According to r2SCAN+rVV10, the etch step H2O2(g) → H2O (near the surface, with no covalent bond to it) + O (on the site's neighbour Si and a further Si), with the surface's Si-Si parted (the first reaction of H2O2 near the Si-Si back bond of (*Si)2(*SiH)SiH; biaxially strained by +2%) on (2×1)-reconstructed Si(100) surface with each dimer atom capped by a single H (A_cell = 1.23 nm²) has a dipole change Δμ per cell along the outward surface normal (TS minus starting surface) of 0.05 e Å, a Hirshfeld partial charge on the reacting silicon in the transition state of 0.05 e and an outward supercell dipole with surface-bound products minus that of the starting surface of 0.03 e Å. According to r2SCAN+rVV10, the etch step (*O)3Si(OH) + H2O(g) → (*O)2Si(OH)2 + *OH (H2O breaking the Si-O back bond) on α-cristobalite SiO2(101) with 4.9 NH2 per nm² (1.63 nm² cell) (remark: the surface is metastable, as it has a lower form) has an outward supercell dipole with surface-bound products minus that of the starting surface of -0.03 e Å.